Crystal	Space group	System	Method	Calculated VBM–CBM gap [eV]
Au2IrCoSr8	I4/mmm, tetragonal	-	PBEsol+DMFT	0.00
Cu3BiS4	I-42m	on the lattice of Cu3SbS4	HISS	0.00